crystal & symmetry & case & functional & result & expt. \\
\hline
OSi$_{24}$Y$_{8}$ & No. 6 & spin polarisation off & r2SCAN & volumetric mass density 4.05 g/cc; cohesive energy 4.90 eV atom⁻¹; density of states at the Fermi level 0.303 per eV per atom & - \\
Ir$_{2}$MgNd$_{2}$ & No. 71 & - & r2SCAN & volumetric mass density 10.36 g/cc; ΔE vs. competing phases -3 meV atom⁻¹; density of states at the Fermi level 0.60 per eV per atom & - \\
AlSi$_{2}$Tm$_{2}$ & No. 71 & - & r2SCAN & volumetric mass density 7.21 g/cc; ΔE vs. competing phases -7 meV atom⁻¹; density of states at the Fermi level 0.46 per eV per atom & - \\
CO$_{32}$Si$_{4}$Zr$_{12}$ & No. 1 & spin polarisation off & r2SCAN & volumetric mass density 5.47 g/cc; cohesive energy 7.13 eV atom⁻¹ & - \\
ZnTeO4 & Cmmm & - & r2SCAN & volumetric mass density 6.27 g/cc; ΔE vs. competing phases 26 meV atom⁻¹; cohesive energy 3.75 eV atom⁻¹ & - \\
Ag$_{2}$GaInTe$_{4}$ & No. 82 & - & r2SCAN+rVV10 & volumetric mass density 5.95 g/cc; ΔE vs. competing phases 2 meV atom⁻¹; cohesive energy 3.07 eV atom⁻¹ & - \\
BBaBiS$_{4}$ & No. 12 & - & r2SCAN & volumetric mass density 4.50 g/cc; ΔE vs. competing phases -4 meV atom⁻¹; cohesive energy 4.30 eV atom⁻¹ & - \\
Cd$_{2}$MgS$_{2}$Se & No. 9 & - & r2SCAN+rVV10 & volumetric mass density 4.31 g/cc; ΔE vs. competing phases 30 meV atom⁻¹; cohesive energy 3.26 eV atom⁻¹ & - \\
C38-type AlGeMn & - & - & r2SCAN & volumetric mass density 5.76 g/cc; ΔE vs. competing phases 20 meV atom⁻¹; cohesive energy 3.76 eV atom⁻¹; density of states at the Fermi level 0.31 per eV per atom & density = 5.65 g/cm³ (tetragonal) \\
O$_{6}$Th$_{2}$Ti & No. 19 & - & r2SCAN+U & volumetric mass density 8.05 g/cc; ΔE vs. competing phases 75 meV atom⁻¹ & - \\
Al$_{3}$Gd & No. 221 & - & r2SCAN & volumetric mass density 5.12 g/cc; ΔE vs. competing phases 33 meV atom⁻¹; cohesive energy 4.12 eV atom⁻¹; density of states at the Fermi level 0.27 per eV per atom & Al3Gd (hexagonal, P63/mmc): density = 4.96 g/cm³ \\
TbFe4Al8 & I4/mmm & - & r2SCAN & volumetric mass density 5.23 g/cc; ΔE vs. competing phases -27 meV atom⁻¹; density of states at the Fermi level 0.48 per eV per atom & - \\
B$_{7}$C$_{32}$Cu$_{8}$N$_{32}$Pt & No. 111 & - & r2SCAN & volumetric mass density 2.11 g/cc; ΔE vs. competing phases 501 meV atom⁻¹; cohesive energy 5.72 eV atom⁻¹; density of states at the Fermi level 0.25 per eV per atom & - \\
CsSrAsTe3 & P21/c & - & r2SCAN+rVV10 & volumetric mass density 4.90 g/cc; ΔE vs. competing phases 44 meV atom⁻¹; cohesive energy 3.23 eV atom⁻¹ & - \\
BPt$_{3}$SrZn & No. 191 & - & r2SCAN & volumetric mass density 12.67 g/cc; ΔE vs. competing phases -42 meV atom⁻¹; cohesive energy 5.23 eV atom⁻¹; density of states at the Fermi level 0.28 per eV per atom & - \\
BaFSbZn & No. 129 & - & r2SCAN+rVV10 & volumetric mass density 6.01 g/cc; ΔE vs. competing phases -27 meV atom⁻¹; cohesive energy 3.91 eV atom⁻¹ & - \\
Pd$_{3}$Te$_{4}$ & No. 166 & - & r2SCAN+rVV10 & volumetric mass density 8.46 g/cc; ΔE vs. competing phases 32 meV atom⁻¹; cohesive energy 3.67 eV atom⁻¹; density of states at the Fermi level 0.38 per eV per atom & - \\
TaV3Te8 & P-6m2 & - & r2SCAN+rVV10 & volumetric mass density 7.11 g/cc; ΔE vs. competing phases 111 meV atom⁻¹; cohesive energy 4.00 eV atom⁻¹; density of states at the Fermi level 0.30 per eV per atom & - \\
La$_{2}$Ni$_{3}$Zn & No. 69 & - & revTPSS & volumetric mass density 7.43 g/cc; density of states at the Fermi level 0.78 per eV per atom & - \\
Ag2ZnSnS4 & I-42m & - & r2SCAN & volumetric mass density 4.78 g/cc; ΔE vs. competing phases 20 meV atom⁻¹; cohesive energy 3.27 eV atom⁻¹ & Ag2ZnSnS4 (pirquitasite, I-4): density = 4.822 g/cm³ (X-ray density, natural mineral) \\
As$_{2}$MoO$_{9}$Rb$_{2}$ & No. 2 & - & r2SCAN+rVV10 & volumetric mass density 4.11 g/cc; ΔE vs. competing phases -14 meV atom⁻¹; cohesive energy 4.67 eV atom⁻¹ & - \\
Cd$_{2}$HgSeTe$_{2}$ & No. 8 & - & r2SCAN+rVV10 & volumetric mass density 6.47 g/cc; ΔE vs. competing phases 23 meV atom⁻¹; cohesive energy 2.30 eV atom⁻¹ & - \\
Ag$_{16}$Ge$_{7}$Hg$_{8}$S$_{32}$W & No. 1 & - & r2SCAN & volumetric mass density 5.63 g/cc; ΔE vs. competing phases 34 meV atom⁻¹; cohesive energy 3.09 eV atom⁻¹ & - \\
NbPSc & No. 62 & - & r2SCAN & volumetric mass density 5.47 g/cc; ΔE vs. competing phases -33 meV atom⁻¹; cohesive energy 5.78 eV atom⁻¹; density of states at the Fermi level 0.42 per eV per atom & - \\